## chlorine-passivated silicon (001) 2×1 surface at +3.0% strain parallel to the surface, reaction GeH4(g) + Cl* → H* + GeH3Cl(g) (exchange with a surface group; the two bonds swap partners) at a surface Si atom, periodic surface cell, 2.51 nm²
r²SCAN+rVV10 results
R(H-Si) in the transition-state geometry, new bond: 1.58 Å
R(Ge-Cl) in the transition-state geometry, new bond: 2.65 Å
TS bond length of the H–Ge bond that is cleaved: 1.82 Å
TS bond length of the Si–Cl bond that is cleaved: 2.63 Å
lower bound on the TS imaginary frequency: 244 cm-1